{"compound": "PtPd3Ge4", "space_group": "Pm", "method": "DFT-PBE", "volume [Å³/atom]": 17}
{"compound": "ordered Mg0.5Zn0.5O", "space_group": "I4_1/amd, No. 141", "system": "-0.5% uniaxial deformation along [100]", "method": "rigid-ion Morse (force field)", "E(ε) − E(0) [meV/atom]": 0.184, "σ_uniaxial (tensile > 0) [GPa]": -1.276}